DFT results

DD-RSH-CAM run on C6H2F4 [P21/c], at 6 GPa finished: calculated min. direct gap = 7.189 eV
HSE12s run on SrIn [Cmcm] finished: polycrystalline longitudinal sound velocity = 3.298 km/s, S-wave velocity of the polycrystalline material = 1.971 km/s, Debye temperature from elastic constants = 197.0 K
HSE06+D3 run on monoclinic TeSO4 [C2/c, monoclinic], at a pressure of 4 GPa finished: calculated band gap Eg = 3.8 eV
HSE06 run on rhombohedral Al2ScBN4 [R3m, rhombohedral] finished: lattice parameter a = 3.058 angstrom, c = 30.30 angstrom, D_calc = 3.366 g/cm³, average nearest-neighbour interatomic distance = 1.791 angstrom
HSE06 run on rhombohedral Cu3Rh2 [R-3m, rhombohedral] finished: lowest optical phonon frequency at Γ (imaginary shown as negative) = 67.00 cm^-1
rev-vdW-DF2 run on monoclinic SnZrSSe3 [Cm, monoclinic] finished: V/N = 26 Å^3/atom
PBEsol run on tetragonal GaMnHf [I4mm, tetragonal] finished: G_VRH = 70.83 GPa, E_Hill = 185.3 GPa, elastic modulus C11 = 250.6 GPa, elastic modulus C12 = 106.8 GPa, elastic modulus C13 = 130.4 GPa, elastic modulus C33 = 212.4 GPa
PET-OMat-S (machine-learned potential) run on orthorhombic AlCo2Sc2 [Immm, orthorhombic] finished: incompressibility = 114 GPa
PBEsol run on orthorhombic AlNiIrMn [Pmmm, orthorhombic] finished: density of states N(E) averaged over approximately EF ± 0.2 eV = 0.423 states/eV per atom, average band velocity magnitude at EF = 4.164 10⁵ m/s, electron spin polarization in an energy window around EF = 11.79 %, largest on-site spin moment = 3.424 Bohr magnetons
vdW-DF-cx run on tetragonal AlAg2BaTe4 [I-42m, tetragonal] (remark: doubtful: it includes the strain energy of another functional's geometry) finished: enthalpy of formation = -0.6 eV atom⁻¹
LDA run on AgGaSTe [P3m1] finished: V/N = 22 Å^3/atom
MGGAC run on tetragonal In12NiCo [I4/mmm, tetragonal] finished: density of states N(E) averaged over approximately EF ± 0.4 eV = 0.530 states/eV per atom
MACE-MPA-0 (machine-learned potential) run on rhombohedral Zn5CdMgO7 [R3m, rhombohedral] finished: incompressibility = 118 GPa
r2SCAN run on monoclinic Ti3Cr2O8 [C2/m, monoclinic] finished: average distance from the Cr site to its 5 nearest neighbors = 2.004 angstrom
HSE06 run on orthorhombic PdCs2F3I [Amm2, orthorhombic] finished: lattice parameter a = 4.226 angstrom, cell length b = 11.12 angstrom, c = 8.265 angstrom, D_calc = 4.755 g/cm³, average nearest-neighbour interatomic distance = 2.376 angstrom
r2SCAN run on ZnSbAs [P3m1] finished: V/N = 22 Å^3/atom
LDA run on monoclinic CuVTe2 [P21/m, monoclinic], AFM ↑↑↓↓ finished: net magnetic moment μ = 0.0 μB/atom
PET-OMat-S (machine-learned potential) run on orthorhombic WScB2 [Amm2, orthorhombic] finished: incompressibility = 200 GPa
LDA (VWN) run on Si2S3 [P-31m] finished: density of states N(E) averaged over approximately EF ± 0.2 eV = 0.365 states/eV per atom
r2SCAN run on triclinic Fe3As2O8 [P-1, triclinic], (001) biaxial strain, ε = -2% finished: V/N = 12 Å^3/atom
LDA+U run on monoclinic CoCuP2O7 [C2, monoclinic], at a pressure of 16 GPa finished: calculated band gap Eg = 0.0 eV
TASK run on tetragonal Cd2GeSe4 [I-42m, tetragonal] finished: hole effective mass mh* harmonically averaged over directions = 0.810 m0
EAM (force field) run on rhombohedral Ni2PdCo5 [R3m, rhombohedral] (remark: without LO-TO splitting) finished: highest Γ-point phonon frequency = 310 cm^-1
HSEsol run on tetragonal Co2PdRu2Mn [P4mm, tetragonal] (remark: not the ground state) finished: net magnetic moment μ = 1.9 μB/atom
PBEsol run on tetragonal Cd2ZnS2Se [I4mm, tetragonal] finished: D_calc = 6.143 g/cm³, average nearest-neighbour interatomic distance = 2.560 angstrom, lattice parameter a = 3.828 angstrom, c = 15.98 angstrom, average distance from the Zn site to its 6 nearest neighbors = 2.654 angstrom
r²SCAN+rVV10 run on tetragonal In2PtPdZr2Mg2 [P-4m2, tetragonal] finished: density of states N(E) averaged over approximately EF ± 0.2 eV = 0.344 states/eV per atom
r2SCAN run on cubic Cs3SO4H [P-43m, cubic], at the lattice parameters of Cs3SO4F finished: hole effective mass mh* harmonically averaged over directions = 0.558 m0, G_VRH = 11.88 GPa, E_Hill = 30.72 GPa, elastic modulus C11 = 42.38 GPa, elastic modulus C12 = 15.85 GPa
PBEsol run on hexagonal Ti4PbZnN2 [P-6m2, hexagonal], (0001) biaxial strain, ε = +0.8% finished: density of states N(E) averaged over approximately EF ± 0.2 eV = 0.591 states/eV per atom, energy relative to the unstrained structure = 1.351 meV/atom, average in-plane stress (σxx + σyy)/2 (tensile > 0) = 2.064 GPa
MACE-MPA-0 (machine-learned potential) run on orthorhombic SnPt3Sb2 [Cmcm, orthorhombic] finished: G_VRH = 34.22 GPa, E_Hill = 93.70 GPa, νH = 0.369, polycrystalline longitudinal sound velocity = 3.653 km/s, S-wave velocity of the polycrystalline material = 1.663 km/s, Debye temperature from elastic constants = 201.7 K
r2SCAN run on trigonal Sn2PbCa3O9 [P-3m1, trigonal] finished: enthalpy of formation = -2.1 eV atom⁻¹
PBEsol run on monoclinic HgCd2BeMg2Te6 [Pm, monoclinic] finished: enthalpy of formation = -0.4 eV atom⁻¹
r2SCAN run on trigonal FeBaTeO6 [P312, trigonal] finished: elastic modulus C33 = 126.5 GPa, elastic modulus C44 = 37.04 GPa, largest on-site spin moment = 1.814 Bohr magnetons, νH = 0.309, polycrystalline longitudinal sound velocity = 5.585 km/s, S-wave velocity of the polycrystalline material = 2.937 km/s